Computed values

HF-induced Hf–O bond scission in Hf(OSiH3)2(OH)-OSiH3 (a cluster representing hafnium silicate) in water, 3 further explicit waters, etchant at 1 mol/L, a path on which the metal first binds the new group
functional: ωB97M-V/SMD//B3LYP-D4
remark: this method missed its lab check; the metal has fewer neighbors than in many solids, so may react far more easily than its film; the metal may hold too few waters; ωB97M-V's barriers on metals are below measured ones; forms with a further bridge, which can be much lower, were left out
ΔG‡ component at 25 °C from the electronic energy in vacuum: 64.6 kJ mol⁻¹
implicit solvation contribution to the free energy barrier at 25 °C: -8.3 kJ mol⁻¹
ZPE part of the Gibbs barrier (25 °C): -2.2 kJ mol⁻¹
thermal contribution to the activation enthalpy (excluding zero-point energy) at 25 °C: -2.5 kJ mol⁻¹
−TΔS‡ at 25 °C: 8.8 kJ mol⁻¹

hydroxylated monoclinic ZrO2(-111) with 4.5×10¹⁴ cm⁻² bridging OH groups, reaction O-H* + ZrBr4 → O-ZrBr3* + HBr (first ligand exchange), 1.33 nm² cell
functional: r2SCAN+rVV10
remark: this method missed its lab check on barriers
activation barrier relative to the adsorbed state: 0.79 eV
transition-state energy relative to the separated reactants: -2.33 eV
reverse activation barrier with an intermediate as starting state: 1.00 eV
overall energy barrier including desorption (largest rise from any state to a later one): 1.40 eV

amorphous Ga-Zn oxide (Ga:Zn = 1:2), Ga atom (bonded to 4 O; 2.46 Å from the defect) at an O vacancy holding two H (charge +2; as one H on metal and a hydroxyl; the missing O was bonded to 2 Ga and 1 Zn; nearest metals Ga at 1.9 Å, Ga at 1.9 Å, Ga at 2.9 Å, Zn at 3.0 Å and Zn at 3.3 Å)
functional: HSE06 on r2SCAN geometries
remark: such values missed their lab check; a learned potential made the glass
⁷¹Ga C_Q: -12.8 MHz

hydrolysis of the Si–N bond in the silicon nitride cluster model SiF3-NHSiH3 by water in aqueous solution, 4 further explicit waters, in pure water, associative path
functional: DLPNO-CCSD(T)/CBS//B3LYP-D4 plus ωB97M-V/SMD solvation
remark: this method missed its lab check; no saddle was found, so a constrained structure stands in for it
ΔG of TS1 for Si-O bond formation at 25 °C with respect to the separate reactants: 30.5 kJ mol⁻¹
ΔG_TS4 relative to the sum of the isolated reactants (Si-N scission, T = 25 °C): 4.3 kJ mol⁻¹

subsurface H migration toward the (10-11) surface of Ru, the most weakly bound atom of an adsorbed layer of 10.6 H atoms/nm² (7 per cell), with the others left on the surface, from its most stable site 2.15 to 4.3 Å deep to that up to 2.15 Å deep
functional: RPBE on rescaled rev-vdW-DF2 geometries
remark: not checked against measurements
overall barrier height excluding zero-point energy: 0.78 eV

gaseous SiMe(NH2)3, name: triamino(methyl)silane
functional: binary-encounter-Bethe (BEB) theory on G0W0 levels//ωB97X-D3(BJ)
remark: not checked against measurements
kiz (Maxwellian, Te = 2 eV): 4.2e-16 m³/s
kiz (Maxwellian, Te = 3 eV): 3.3e-15 m³/s
kiz (Maxwellian, Te = 5 eV): 2.1e-14 m³/s
kiz (Maxwellian, Te = 10 eV): 1.1e-13 m³/s

non-crystalline In-Zn oxide of metal composition In:Zn = 1:5, O atom (neighbours Zn at 1.88 Å (which has 4 O), Zn at 1.90 Å (4 O), Zn at 1.94 Å (4 O)), defect-free, quenched sample 6, 1 eV broadening, energy scale calibrated to ZnO's measured peak
functional: r2SCAN with a full core hole
remark: such values missed their lab check; a learned potential made the glass
O K-edge onset energy (σ = 0.25 Mb): 531.53 eV
E_centroid (O K-edge XAS, 528–548 eV): 538.53 eV
O K-edge NEXAFS peak position (1st of 3): 534.7 eV
energy of the 2nd of 3 maxima in the oxygen K-edge X-ray absorption spectrum: 537.6 eV
O K-edge photoabsorption peak location (no. 3 of 3): 540.2 eV

HCO adsorbed on the (211) face of iridium after preadsorption of 1.6 C5H4CH3 groups per nm², 1.82 nm² cell
functional: optB88-vdW//rev-vdW-DF2
remark: the same calculation in rev-vdW-DF2 missed its lab check on clean surfaces
formation energy relative to CH4(g), H2O(g) and H2(g): 0.59 eV